Simulation summary

[r²SCAN] Cd2OS (Cmc21): shear modulus = 15.9 GPa, Young's modulus = 44.7 GPa, Poisson ratio = 0.41, density = 5.96 g/cm³, hydrostatic bulk modulus = 77.2 GPa, universal anisotropy index = 2.6
[r2SCAN+U] Ba3Fe2GaO9 (P-3m1): shear modulus = 84.9 GPa, Young's modulus = 212 GPa, Poisson ratio = 0.25, density = 6.57 g/cm³, hydrostatic bulk modulus = 143 GPa, universal anisotropy index = 0.25
[r2SCAN+rVV10] TcH3C2O2Cl2 (P-1): shear modulus = 9.5 GPa, Young's modulus = 23.2 GPa, Poisson ratio = 0.23, density = 2.83 g/cm³, hydrostatic bulk modulus = 13.5 GPa, universal anisotropy index = 1.1
[r²SCAN] Ca2Cu3 (Cmce): shear modulus = 23.9 GPa, Young's modulus = 63.0 GPa, Poisson ratio = 0.32, density = 4.54 g/cm³, hydrostatic bulk modulus = 56.8 GPa, universal anisotropy index = 0.37
[r²SCAN] MnPd4Au3 (I4/mmm): shear modulus = 45.2 GPa, Young's modulus = 124 GPa, Poisson ratio = 0.37, density = 14 g/cm³, hydrostatic bulk modulus = 162 GPa, universal anisotropy index = 1.6
[r²SCAN] BaZn2Ga6 (P4/mmm): shear modulus = 23.1 GPa, Young's modulus = 60.9 GPa, Poisson ratio = 0.32, density = 6.28 g/cm³, hydrostatic bulk modulus = 55.2 GPa, universal anisotropy index = 2.5
[r²SCAN] La4Al3O10 (I4/mmm): shear modulus = 113 GPa, Young's modulus = 284 GPa, Poisson ratio = 0.26, density = 6.68 g/cm³, hydrostatic bulk modulus = 195 GPa, universal anisotropy index = 0.16
[r²SCAN] Zr2NbGa2 (P4/mbm): shear modulus = 83.7 GPa, Young's modulus = 206 GPa, Poisson ratio = 0.23, density = 7.28 g/cm³, hydrostatic bulk modulus = 127 GPa, universal anisotropy index = 0.34
[r²SCAN] Y2NiAu (P21/m): shear modulus = 22.9 GPa, Young's modulus = 63.2 GPa, Poisson ratio = 0.38, density = 8.17 g/cm³, hydrostatic bulk modulus = 85.8 GPa, universal anisotropy index = 0.56
[r²SCAN] Ca2IrZn7 (P-4m2): shear modulus = 24.5 GPa, Young's modulus = 66.2 GPa, Poisson ratio = 0.35, density = 6.74 g/cm³, hydrostatic bulk modulus = 74.1 GPa, universal anisotropy index = 1.5
[r²SCAN] thiospinel NiCo2S4: shear modulus = 59.3 GPa, Young's modulus = 155 GPa, Poisson ratio = 0.31, density = 5.04 g/cm³, hydrostatic bulk modulus = 135 GPa, universal anisotropy index = 0.01
[r²SCAN] MgPt5Al2 (I4/mmm): shear modulus = 78.6 GPa, Young's modulus = 208 GPa, Poisson ratio = 0.32, density = 14.8 g/cm³, hydrostatic bulk modulus = 197 GPa, universal anisotropy index = 0.35